Relaxed structures from a DFT study of interstitial C near the interface of Al2O3 on 4H-SiC(0001)

They can include metastable forms and reference structures, such as a clean host or a free molecule. Learned potentials proposed many of the starting structures, and made any amorphous part.

A periodic cell (Al50C76H4O81Si75, charge -3, net moment 1 μB), relaxed in r2SCAN:
286
Lattice="11.0974 0 0 -0.4268 11.0892 0 0.2194 0.2714 24.2736" pbc="T T T"
C 8.176 0.767 0.141
C 4.283 4.423 0.117
C 6.484 6.655 0.232
C 0.44 8.19 0.184
C 5.613 9.606 0.224
C 2.619 10.366 0.249
C 0.025 0.103 0.307
C 5.178 1.482 0.295
C 2.189 2.314 0.308
C 10.32 3.059 0.274
C 7.325 3.703 0.277
C 3.426 7.343 0.298
C 8.668 8.899 0.293
C 1.253 5.21 0.41
C 9.446 5.962 0.455
Si 6.495 0.253 0.795
Si 3.46 0.99 0.838
Si 8.609 2.482 0.816
Si 5.595 3.234 0.805
Si 4.792 6.11 0.792
Si 6.894 8.382 0.815
Si 0.909 9.899 0.814
Si 0.456 1.827 0.905
Si 2.639 4.016 0.926
Si 7.723 5.424 0.901
Si 1.647 6.969 0.883
Si 3.934 9.28 0.901
Si 8.993 10.665 0.889
Si 9.907 7.684 0.976
Si 10.678 4.712 1.079
C 6.45 0.27 2.736
C 5.584 3.238 2.744
C 4.738 6.177 2.73
C 6.896 8.408 2.745
C 3.447 1.028 2.759
C 0.477 1.783 2.807
C 8.588 2.487 2.761
C 2.603 3.999 2.813
C 7.718 5.445 2.806
C 1.731 6.945 2.789
C 9.873 7.682 2.849
C 3.886 9.136 2.778
C 0.881 9.907 2.756
C 8.996 10.64 2.794
C 10.695 4.716 2.916
Si 1.746 0.532 3.391
Si 9.856 1.275 3.41
Si 6.871 2 3.362
Si 3.889 2.75 3.392
Si 8.978 4.205 3.444
Si 6.009 4.952 3.395
Si 3.034 5.721 3.4
Si 8.151 7.176 3.412
Si 5.181 7.904 3.366
Si 2.16 8.674 3.394
Si 10.284 9.419 3.414
Si 7.294 10.136 3.389
Si 4.316 10.886 3.377
Si 0.901 3.489 3.454
Si 0.041 6.453 3.468
C 1.745 0.531 5.3
C 9.853 1.278 5.316
C 6.862 2.006 5.284
C 3.882 2.751 5.302
C 0.899 3.49 5.342
C 8.988 4.221 5.338
C 6.006 4.968 5.302
C 3.028 5.717 5.308
C 0.041 6.451 5.35
C 8.145 7.185 5.315
C 5.163 7.919 5.284
C 2.169 8.666 5.302
C 10.282 9.415 5.314
C 7.289 10.138 5.297
C 4.304 10.88 5.284
Si 6.437 0.281 5.909
Si 3.45 1.025 5.912
Si 0.467 1.761 5.934
Si 8.56 2.499 5.935
Si 5.59 3.243 5.917
Si 2.607 3.987 5.933
Si 10.704 4.719 5.949
Si 7.712 5.461 5.935
Si 4.735 6.202 5.927
Si 1.75 6.943 5.942
Si 9.851 7.69 5.935
Si 6.862 8.417 5.926
Si 3.881 9.155 5.912
Si 0.892 9.898 5.926
Si 8.995 10.641 5.925
C 6.427 0.282 7.801
C 3.449 1.029 7.804
C 0.466 1.761 7.824
C 8.553 2.504 7.829
C 5.591 3.254 7.812
C 2.603 3.988 7.826
C 10.702 4.721 7.835
C 7.717 5.471 7.822
C 4.732 6.207 7.823
C 1.746 6.936 7.833
C 9.848 7.692 7.816
C 6.856 8.421 7.819
C 3.875 9.16 7.815
C 0.893 9.89 7.817
C 8.991 10.644 7.814
Si 8.123 0.774 8.445
Si 5.159 1.527 8.428
Si 2.177 2.262 8.447
Si 10.267 2.987 8.445
Si 2.595 10.397 8.448
Si 10.707 11.119 8.442
Si 7.29 3.762 8.471
Si 4.311 4.481 8.451
Si 1.314 5.21 8.466
Si 9.423 5.973 8.456
Si 6.441 6.696 8.466
Si 3.451 7.438 8.46
Si 0.459 8.163 8.456
Si 8.562 8.919 8.451
Si 5.58 9.65 8.463
C 8.101 0.771 10.338
C 5.154 1.542 10.297
C 10.251 2.977 10.327
C 4.305 4.479 10.349
C 9.435 5.992 10.326
C 0.464 8.152 10.349
C 8.556 8.93 10.329
C 2.592 10.409 10.348
C 10.71 11.107 10.328
C 2.179 2.27 10.355
C 7.293 3.785 10.392
C 1.306 5.196 10.373
C 6.444 6.696 10.352
C 3.439 7.437 10.361
C 5.569 9.65 10.369
Si 0.457 1.753 10.911
Si 8.533 2.492 10.913
Si 8.979 10.649 10.93
Si 6.386 0.292 10.982
Si 3.467 1.049 10.952
Si 5.587 3.252 10.96
Si 2.601 3.993 10.962
Si 10.664 4.718 10.96
Si 7.763 5.535 11.05
Si 4.743 6.21 10.959
Si 1.734 6.912 10.977
Si 9.838 7.715 10.979
Si 6.855 8.418 11.007
Si 3.863 9.162 10.972
Si 0.893 9.87 10.956
H 0.486 1.719 12.385
H 4.711 6.184 12.45
O 10.536 4.662 12.541
O 6.171 0.37 12.609
O 3.59 1.125 12.617
O 8.414 2.421 12.566
O 5.543 3.162 12.624
O 2.724 4.008 12.636
O 1.82 6.871 12.635
O 9.732 7.896 12.626
O 6.891 8.296 12.603
O 3.755 9.265 12.618
O 0.887 9.675 12.592
O 9.055 10.74 12.561
O 7.975 5.717 12.672
Al 4.256 10.855 13.519
Al 3.868 2.832 13.626
Al 8.081 7.447 13.595
Al 9.315 4.132 13.704
Al 2.012 8.503 13.693
Al 10.174 9.424 13.733
Al 9.549 1.056 13.778
Al 6.863 2.343 13.752
Al 2.545 5.449 13.947
O 10.299 2.64 14.164
O 10.521 11.145 14.385
O 7.934 1.034 14.607
O 5.035 1.859 14.633
O 7.685 3.78 14.558
O 8.689 8.908 14.633
O 2.711 10.196 14.578
O 3.876 4.373 14.741
O 2.897 7.114 14.716
O 2.064 1.809 14.763
O 0.471 8.711 14.762
O 1.217 4.633 14.93
Al 1.142 11.157 14.857
Al 0.693 2.889 15.064
O 9.706 5.248 15.085
O 5.196 10.408 15.097
O 7.553 6.829 15.223
Al 7.788 5.143 15.743
Al 6.664 11.204 15.818
Al 0.094 5.583 15.959
Al 3.869 9.637 16.066
Al 4.686 1.436 16.312
Al 8.128 8.413 16.279
Al 4.386 4.419 16.441
Al 2.916 7.221 16.492
O 1.036 6.908 16.643
Al 0.429 8.649 16.603
O 0.648 10.724 16.571
O 11.057 2.469 16.654
O 6.168 4.353 16.678
O 4.572 8.075 16.769
O 2.331 8.922 16.817
O 6.341 1.402 16.868
O 7.42 10.093 16.92
O 3.475 11.126 16.993
O 9.763 8.53 17.083
O 3.972 2.817 17.166
O 3.236 5.583 17.239
O 8.658 5.069 17.331
Al 0.281 0.976 17.518
O 0.2 4.811 17.58
Al 6.858 2.946 17.669
Al 9.903 3.655 17.697
O 7.256 7.607 17.703
O 8.528 2.524 17.824
Al 1.956 10.471 17.878
Al 1.757 5.328 18.327
O 1.873 1.105 18.357
Al 5.441 7.876 18.364
O 10.127 0.323 18.495
Al 8.288 6.377 18.486
O 0.621 9.016 18.599
Al 3.191 2.228 18.656
Al 7.205 10.344 18.727
Al 9.945 8.828 18.895
O 5.591 9.626 18.966
O 2.204 3.688 19.073
O 10.345 2.957 19.301
O 6.268 3.349 19.313
Al 9.15 1.53 19.38
O 5.823 6.503 19.424
O 9.663 7.112 19.355
O 2.697 10 19.387
O 7.407 0.848 19.548
O 4.547 1.221 19.476
O 3.736 7.741 19.482
O 8.393 9.413 19.637
O 1.542 6.488 19.652
Al 2.017 8.319 19.707
Al 4.279 10.516 19.773
O 8.11 5.299 19.874
Al 0.772 3.222 20.031
Al 6.363 4.971 20.133
Al 5.879 2.061 20.482
O 4.667 4.834 20.731
Al 4.382 6.638 20.704
O 1.222 1.83 20.911
Al 9.316 6.21 20.947
O 9.627 1.055 21.142
O 10.441 9.682 21.149
O 0.645 4.458 21.201
Al 0.271 0.353 21.531
Al 1.363 6.121 21.49
O 1.739 8.497 21.533
Al 8.6 9.234 21.451
O 4.33 2.49 21.632
O 4.357 10.32 21.553
O 10.816 6.904 21.741
O 8.191 7.455 21.655
O 7.201 2.303 21.834
O 5.499 7.756 21.831
Al 2.728 1.682 21.895
O 3.085 6.019 21.932
O 6.696 5.145 21.98
O 7.197 10.281 21.975
O 1.753 11.106 21.965
O 9.308 4.625 22.104
Al 8.3 0.877 22.345
Al 3.969 4.358 22.317
Al 0.041 8.52 22.435
Al 2.778 9.786 22.439
Al 6.813 6.809 22.535
Al 5.619 9.479 22.495
Al 7.746 3.898 22.593
Al 10.902 4.172 22.761
O 2.388 2.919 23.127
O 11.04 0.61 23.21
O 9.348 9.123 23.171
O 1.036 5.388 23.311
H 5.373 1.764 23.473
C 3.695 8.369 23.468
H 9.73 6.26 23.642

A periodic cell (Al50C76H4O81Si75, charge -4), relaxed in r2SCAN:
286
Lattice="11.0974 0 0 -0.4268 11.0892 0 0.2194 0.2714 24.2736" pbc="T T T"
C 8.181 0.82 0.127
C 4.272 4.463 0.139
C 6.488 6.716 0.237
C 0.452 8.224 0.159
C 0.036 0.157 0.308
C 2.177 2.357 0.34
C 10.329 3.116 0.288
C 7.324 3.757 0.286
C 3.439 7.451 0.298
C 8.685 8.947 0.294
C 5.671 9.688 0.295
C 2.652 10.414 0.274
C 5.205 1.532 0.35
C 1.263 5.255 0.411
C 9.453 6.007 0.456
Si 6.521 0.305 0.839
Si 3.485 1.028 0.847
Si 8.615 2.532 0.807
Si 5.599 3.286 0.83
Si 4.773 6.207 0.787
Si 6.91 8.445 0.828
Si 0.936 9.941 0.786
Si 0.45 1.873 0.936
Si 7.724 5.478 0.899
Si 1.692 7.016 0.857
Si 3.975 9.284 0.889
Si 8.999 10.716 0.873
Si 2.637 4.062 0.953
Si 9.928 7.729 0.968
Si 10.689 4.761 1.081
C 4.744 6.22 2.74
C 0.891 9.946 2.75
C 6.469 0.323 2.775
C 3.455 1.077 2.775
C 0.48 1.826 2.83
C 8.595 2.531 2.766
C 5.593 3.286 2.768
C 2.608 4.041 2.835
C 7.726 5.49 2.812
C 1.744 6.99 2.788
C 9.884 7.725 2.848
C 6.911 8.447 2.763
C 3.901 9.19 2.799
C 9.006 10.684 2.791
C 10.708 4.763 2.922
Si 1.755 0.569 3.392
Si 9.859 1.316 3.415
Si 6.881 2.047 3.379
Si 3.898 2.793 3.405
Si 8.988 4.249 3.443
Si 6.014 5.001 3.401
Si 3.043 5.77 3.404
Si 8.163 7.217 3.417
Si 5.187 7.951 3.37
Si 2.178 8.717 3.388
Si 10.297 9.461 3.407
Si 7.306 10.177 3.398
Si 4.327 10.928 3.386
Si 0.908 3.532 3.466
Si 0.058 6.5 3.465
C 1.753 0.564 5.306
C 9.859 1.312 5.325
C 6.873 2.047 5.302
C 3.891 2.788 5.317
C 8.998 4.257 5.343
C 6.016 5.005 5.313
C 3.037 5.753 5.317
C 8.157 7.219 5.324
C 5.174 7.953 5.295
C 2.178 8.701 5.307
C 10.291 9.45 5.315
C 7.301 10.172 5.309
C 4.314 10.919 5.298
C 0.907 3.526 5.354
C 0.051 6.487 5.354
Si 6.447 0.316 5.914
Si 3.46 1.058 5.917
Si 0.475 1.792 5.935
Si 8.569 2.535 5.941
Si 5.6 3.281 5.926
Si 2.616 4.024 5.939
Si 7.722 5.495 5.94
Si 4.744 6.238 5.932
Si 1.759 6.979 5.944
Si 9.862 7.723 5.937
Si 6.873 8.449 5.93
Si 3.891 9.19 5.913
Si 0.902 9.93 5.926
Si 9.005 10.672 5.928
Si 10.713 4.756 5.951
C 6.438 0.309 7.809
C 3.457 1.055 7.81
C 0.474 1.786 7.828
C 8.562 2.532 7.838
C 5.6 3.282 7.823
C 2.611 4.016 7.835
C 10.71 4.748 7.841
C 7.726 5.497 7.831
C 4.74 6.233 7.833
C 1.755 6.963 7.84
C 9.858 7.718 7.822
C 6.866 8.447 7.827
C 3.886 9.186 7.821
C 0.901 9.916 7.82
C 9.002 10.668 7.821
Si 8.134 0.797 8.447
Si 5.168 1.552 8.431
Si 2.185 2.287 8.447
Si 10.277 3.013 8.446
Si 2.604 10.42 8.447
Si 10.718 11.142 8.445
Si 7.297 3.786 8.48
Si 4.32 4.506 8.461
Si 1.322 5.236 8.471
Si 9.432 5.997 8.46
Si 6.449 6.721 8.472
Si 3.461 7.464 8.465
Si 0.468 8.19 8.459
Si 8.572 8.942 8.456
Si 5.591 9.676 8.469
C 8.114 0.786 10.34
C 5.163 1.557 10.299
C 10.262 2.994 10.326
C 9.442 6.008 10.332
C 8.565 8.944 10.334
C 2.601 10.422 10.345
C 10.72 11.123 10.334
C 2.187 2.287 10.354
C 7.299 3.799 10.405
C 4.314 4.496 10.362
C 1.313 5.213 10.381
C 6.451 6.714 10.358
C 3.449 7.457 10.366
C 0.472 8.171 10.352
C 5.583 9.67 10.38
Si 3.473 1.057 10.939
Si 0.467 1.77 10.91
Si 8.546 2.505 10.911
Si 8.99 10.659 10.932
Si 6.399 0.314 10.985
Si 5.591 3.262 10.979
Si 2.608 4.006 10.966
Si 10.669 4.731 10.965
Si 4.749 6.229 10.966
Si 1.742 6.932 10.978
Si 9.848 7.728 10.981
Si 6.867 8.432 11.02
Si 3.875 9.183 10.977
Si 0.905 9.886 10.963
Si 7.768 5.55 11.055
H 0.497 1.737 12.384
O 10.524 4.651 12.544
H 4.716 6.204 12.457
O 6.197 0.413 12.618
O 3.583 1.113 12.598
O 8.435 2.413 12.562
O 5.539 3.141 12.641
O 2.725 4.001 12.64
O 1.824 6.886 12.632
O 9.745 7.89 12.627
O 6.908 8.297 12.616
O 3.78 9.285 12.618
O 0.909 9.688 12.601
O 9.06 10.727 12.564
O 7.964 5.726 12.677
Al 4.271 10.881 13.546
Al 3.822 2.77 13.644
Al 8.079 7.412 13.609
Al 6.874 2.284 13.719
Al 9.317 4.088 13.708
Al 2.026 8.49 13.695
Al 10.171 9.392 13.747
Al 9.562 1.027 13.786
Al 2.569 5.414 13.955
O 10.314 2.609 14.165
O 10.523 11.114 14.393
O 7.686 3.736 14.542
O 7.947 0.986 14.596
O 4.983 1.739 14.612
O 8.7 8.848 14.649
O 2.728 10.171 14.584
O 2.087 1.785 14.704
O 3.89 4.319 14.749
O 2.916 7.077 14.707
O 0.481 8.694 14.76
Al 1.156 11.118 14.829
O 1.228 4.602 14.914
Al 0.718 2.858 15.046
O 9.709 5.205 15.079
O 5.223 10.325 15.076
O 7.556 6.776 15.254
Al 7.778 5.067 15.771
Al 6.679 11.13 15.795
Al 0.097 5.545 15.944
Al 3.902 9.576 16.068
Al 4.693 1.393 16.32
Al 8.113 8.334 16.296
Al 4.424 4.369 16.446
Al 2.916 7.168 16.484
O 0.691 10.692 16.546
O 11.128 2.415 16.636
O 1.033 6.877 16.61
Al 0.423 8.614 16.609
O 6.205 4.265 16.678
O 6.354 1.331 16.822
O 4.583 7.992 16.762
O 2.355 8.873 16.817
O 7.404 9.978 16.88
O 3.52 11.068 17.002
O 3.963 2.776 17.148
O 9.748 8.473 17.106
O 3.241 5.526 17.227
O 8.711 5.025 17.337
Al 0.334 0.929 17.508
O 0.227 4.758 17.552
O 8.62 2.432 17.677
Al 6.93 2.8 17.696
Al 9.948 3.588 17.67
O 7.208 7.5 17.777
Al 1.989 10.441 17.864
O 1.906 1.07 18.337
Al 1.769 5.257 18.319
Al 5.391 7.789 18.388
Al 8.392 6.353 18.47
O 9.836 11.281 18.524
O 0.637 8.997 18.558
Al 3.182 2.213 18.652
Al 7.178 10.227 18.682
Al 9.96 8.871 18.942
O 5.547 9.573 18.942
O 2.195 3.645 19.099
O 7.544 0.731 19.335
Al 9.184 1.395 19.315
O 10.363 2.867 19.275
O 6.406 3.268 19.293
O 9.717 7.111 19.37
O 3.72 7.753 19.444
O 2.71 10.004 19.39
O 4.519 1.319 19.515
O 5.582 6.286 19.483
O 1.544 6.456 19.586
Al 2.005 8.293 19.624
O 8.354 9.338 19.63
Al 4.299 10.586 19.767
O 8.088 5.355 19.874
Al 0.764 3.16 20.071
Al 6.391 4.867 20.15
Al 5.49 2.415 20.692
Al 4.378 6.781 20.741
O 1.166 1.747 20.946
O 4.874 4.107 20.9
Al 9.3 6.225 20.963
O 9.553 0.975 21.143
O 10.398 9.618 21.096
O 0.656 4.449 21.191
Al 1.4 6.143 21.436
O 1.718 8.314 21.437
Al 11.259 0.292 21.54
Al 8.524 9.259 21.451
O 4.297 10.297 21.51
O 3.21 5.799 21.693
O 8.195 7.481 21.679
O 10.802 6.859 21.758
O 5.49 7.766 21.791
O 4.155 2.119 21.938
O 7.096 2.352 21.85
O 6.701 5.219 21.974
O 7.102 10.277 21.976
O 1.581 10.909 21.987
Al 2.526 1.507 22.096
O 9.302 4.622 22.102
Al 8.16 0.892 22.301
Al 2.728 9.651 22.307
Al 3.892 4.164 22.407
Al 0.006 8.489 22.419
Al 6.806 6.859 22.546
Al 7.716 3.933 22.601
Al 5.473 9.49 22.612
Al 10.925 4.227 22.767
O 2.263 2.972 23.15
O 11.12 0.77 23.214
O 9.349 9.202 23.158
O 1.12 5.439 23.279
C 3.759 8.524 23.43
H 5.399 1.778 23.532
H 9.736 6.294 23.642

A periodic cell (Al50C76H4O81Si75, charge +2), relaxed in r2SCAN:
286
Lattice="11.0974 0 0 -0.4268 11.0892 0 0.2194 0.2714 24.2736" pbc="T T T"
C 8.173 0.807 0.118
C 5.566 9.648 0.124
C 7.313 3.77 0.203
C 4.295 4.47 0.228
C 6.463 6.681 0.207
C 8.694 8.937 0.226
C 0.026 0.15 0.278
C 5.185 1.556 0.336
C 10.306 3.096 0.25
C 0.454 8.222 0.268
C 2.618 10.548 0.253
C 2.219 2.382 0.373
C 1.263 5.241 0.379
C 9.457 6.007 0.418
C 3.492 7.396 0.501
Si 6.492 0.304 0.8
Si 8.594 2.527 0.803
Si 6.892 8.43 0.76
Si 0.886 9.968 0.843
Si 0.461 1.87 0.901
Si 5.627 3.282 0.88
Si 7.733 5.47 0.893
Si 4.843 6.108 0.908
Si 3.956 9.379 0.939
Si 8.998 10.709 0.874
Si 3.497 1.123 1.001
Si 2.632 4.074 1.024
Si 1.565 6.976 0.993
Si 9.895 7.721 1.004
Si 10.672 4.745 1.073
C 6.465 0.309 2.722
C 8.593 2.537 2.73
C 6.905 8.462 2.691
C 0.912 9.969 2.749
C 3.475 1.099 2.842
C 0.494 1.836 2.788
C 5.612 3.29 2.774
C 7.734 5.492 2.783
C 4.763 6.224 2.775
C 1.747 6.984 2.826
C 9.877 7.728 2.848
C 3.887 9.221 2.775
C 9.013 10.682 2.763
C 2.615 4.056 2.862
C 10.711 4.763 2.895
Si 1.758 0.593 3.43
Si 9.869 1.322 3.402
Si 6.894 2.039 3.385
Si 8.991 4.249 3.446
Si 6.044 4.999 3.439
Si 8.156 7.225 3.414
Si 5.201 7.968 3.38
Si 2.172 8.735 3.423
Si 10.299 9.47 3.422
Si 7.314 10.18 3.388
Si 4.344 10.95 3.43
Si 3.916 2.817 3.461
Si 0.907 3.534 3.483
Si 3.055 5.768 3.463
Si 0.035 6.492 3.498
C 1.762 0.576 5.313
C 9.873 1.319 5.298
C 6.885 2.042 5.286
C 3.906 2.801 5.333
C 0.915 3.531 5.348
C 9.007 4.262 5.325
C 6.032 5.01 5.316
C 3.049 5.763 5.333
C 8.158 7.23 5.302
C 5.181 7.971 5.278
C 2.19 8.712 5.306
C 10.305 9.459 5.306
C 7.311 10.177 5.284
C 4.329 10.925 5.306
C 0.056 6.491 5.355
Si 6.465 0.319 5.93
Si 3.471 1.068 5.941
Si 8.584 2.536 5.94
Si 5.619 3.283 5.943
Si 7.737 5.505 5.945
Si 4.76 6.249 5.946
Si 9.866 7.734 5.943
Si 6.883 8.461 5.936
Si 3.902 9.2 5.938
Si 0.911 9.942 5.946
Si 9.016 10.683 5.928
Si 0.482 1.801 5.951
Si 2.623 4.029 5.962
Si 10.72 4.756 5.964
Si 1.767 6.988 5.964
C 6.453 0.312 7.812
C 3.473 1.062 7.819
C 0.488 1.795 7.828
C 8.582 2.535 7.823
C 5.621 3.286 7.82
C 2.625 4.022 7.835
C 10.725 4.754 7.837
C 7.746 5.509 7.817
C 4.759 6.247 7.826
C 1.768 6.974 7.839
C 9.871 7.729 7.814
C 6.878 8.456 7.819
C 3.896 9.195 7.828
C 0.917 9.926 7.825
C 9.014 10.679 7.811
Si 5.185 1.556 8.441
Si 10.73 11.152 8.448
Si 8.148 0.806 8.452
Si 2.2 2.293 8.458
Si 10.293 3.018 8.451
Si 7.325 3.796 8.461
Si 4.338 4.517 8.451
Si 1.338 5.244 8.468
Si 9.449 6.007 8.456
Si 6.469 6.729 8.472
Si 3.475 7.471 8.47
Si 0.481 8.201 8.465
Si 8.584 8.952 8.452
Si 5.603 9.68 8.477
Si 2.618 10.433 8.469
C 8.125 0.796 10.349
C 5.184 1.566 10.312
C 10.281 3.001 10.33
C 4.34 4.506 10.34
C 9.467 6.017 10.322
C 8.58 8.953 10.328
C 10.734 11.134 10.331
C 2.207 2.295 10.362
C 7.336 3.813 10.366
C 1.339 5.222 10.364
C 6.475 6.718 10.357
C 3.465 7.461 10.366
C 0.491 8.184 10.358
C 5.59 9.667 10.385
C 2.616 10.441 10.378
Si 0.486 1.778 10.917
Si 8.562 2.519 10.902
Si 5.638 3.286 10.914
Si 2.634 4.018 10.941
Si 10.703 4.744 10.948
Si 9.004 10.67 10.915
Si 6.41 0.307 10.997
Si 3.494 1.086 10.974
Si 7.797 5.549 11.034
Si 4.772 6.235 10.961
Si 1.759 6.934 10.966
Si 9.865 7.735 10.964
Si 6.883 8.436 11.015
Si 3.881 9.18 10.978
Si 0.911 9.902 10.972
H 0.532 1.718 12.39
O 10.603 4.69 12.53
H 4.735 6.205 12.453
O 6.174 0.347 12.631
O 8.428 2.471 12.563
O 5.643 3.225 12.585
O 2.789 4.024 12.618
O 1.841 6.878 12.63
O 9.754 7.9 12.62
O 6.929 8.293 12.616
O 3.739 9.272 12.64
O 0.885 9.705 12.625
O 9.084 10.739 12.554
O 3.635 1.182 12.662
O 8.02 5.686 12.67
Al 4.074 2.96 13.53
Al 8.13 7.404 13.549
Al 4.231 10.854 13.48
Al 9.348 4.121 13.628
Al 2.015 8.476 13.676
Al 10.151 9.442 13.676
Al 9.567 1.054 13.758
Al 6.914 2.387 13.758
Al 2.548 5.429 13.903
O 10.334 2.629 14.094
O 10.443 11.106 14.461
O 7.964 1.041 14.601
O 5.167 2.013 14.639
O 7.75 3.772 14.609
O 8.726 8.887 14.639
O 3.955 4.429 14.688
O 2.821 7.082 14.747
O 2.701 10.121 14.66
O 0.463 8.76 14.781
O 1.274 4.529 14.913
Al 1.054 10.981 14.9
O 1.985 1.597 14.992
Al 0.697 2.775 15.039
O 9.752 5.258 15.008
O 7.599 6.813 15.219
O 5.083 10.583 15.205
Al 7.959 5.145 15.726
Al 6.695 11.217 15.783
Al 0.136 5.472 15.909
Al 3.776 9.623 16.108
Al 4.75 1.318 16.206
Al 8.092 8.36 16.188
Al 4.464 4.36 16.361
Al 2.82 7.141 16.502
O 10.857 2.333 16.576
Al 0.337 8.577 16.581
O 0.93 6.869 16.657
O 4.514 8.008 16.729
O 0.522 10.545 16.671
O 6.236 4.391 16.757
O 6.398 1.383 16.911
O 7.386 10.016 16.862
O 2.293 8.854 16.953
O 4.021 2.741 17.058
O 3.266 5.49 17.223
O 3.5 11.096 17.18
O 8.947 5.119 17.314
O 9.635 8.292 17.264
Al 0.214 0.921 17.471
O 0.385 4.581 17.481
Al 6.836 2.96 17.687
Al 10.023 3.555 17.706
O 7.263 7.456 17.654
Al 1.843 10.333 17.986
O 8.51 2.649 18.103
Al 5.611 7.807 18.085
Al 8.775 6.641 18.242
O 1.768 1.055 18.335
Al 1.912 4.915 18.267
Al 3.248 2.03 18.481
O 9.617 11.203 18.466
Al 7.109 10.295 18.637
O 0.512 9.002 18.71
O 5.503 9.503 18.78
Al 9.837 9.425 18.957
O 10.632 2.622 19.205
O 2.39 3.437 19.175
O 6.182 3.537 19.348
O 4.665 1.372 19.436
Al 9.149 1.473 19.402
O 5.229 6.548 19.424
Al 4.381 10.699 19.43
O 7.385 0.768 19.52
O 10.062 6.992 19.536
O 8.132 9.201 19.548
O 2.691 10.34 19.511
O 7.98 5.718 19.624
O 1.551 5.957 19.616
Al 0.779 7.55 19.759
Al 6.367 5.21 19.861
Al 1.003 2.793 20.116
O 2.779 7.99 20.318
Al 5.919 2.179 20.481
Al 4.148 7.025 20.782
O 10.114 9.704 20.801
Al 9.137 6.191 20.858
O 9.687 1.1 21.129
O 1.606 1.42 21.08
Al 2.687 9.615 21.106
O 4.442 10.305 21.219
O 0.687 4.09 21.269
Al 8.504 9.188 21.384
Al 1.574 5.684 21.455
Al -0.165 11.239 21.531
O 4.496 2.693 21.636
O 3.42 5.578 21.642
O 0.469 7.219 21.561
O 6.417 5.165 21.732
O 8.149 7.411 21.709
O 7.273 2.358 21.761
O 1.123 9.931 21.835
O 5.384 7.878 21.879
O 7.246 10.348 21.948
O 9.245 4.744 21.973
Al 3.046 1.6 22.16
Al 8.375 0.936 22.355
Al 5.636 9.707 22.379
Al 7.628 3.978 22.509
Al 6.672 6.827 22.529
Al 4.03 4.171 22.646
O 2.916 8.5 22.642
Al 0.125 8.663 22.623
Al 10.826 4.141 22.756
O 9.432 9.147 23.075
O 2.971 11.273 23.127
O 11.116 0.65 23.165
O 2.63 2.988 23.187
O 1.117 5.345 23.236
H 5.373 1.831 23.518
H 9.724 6.321 23.602
C 3.386 8.039 23.601
